First-principles data

CoFe (Cmmm), (010) surface, 8.0 Å film / DFT-PBEsol / workfunction 5.07 eV
CoMoSi (F-43m, #216), (110) surface plane, t_film = 3.9 Å / DFT-PBEsol / electronic density of states near the Fermi level (within about 0.2 eV) 1.131 states/eV per atom / largest atomic spin magnetic moment 0.168 Bohr magnetons
Sr3P4 (Fdd2, #43), (010) surface plane, t_film = 8.6 Å / DFT-HSE06 / calculated bandgap energy 1.68 eV
ordered YTa0.5Nb0.5O4 (C222, #21) / DFT-PBE (remark: doubtful) / m_e* 0.50 m₀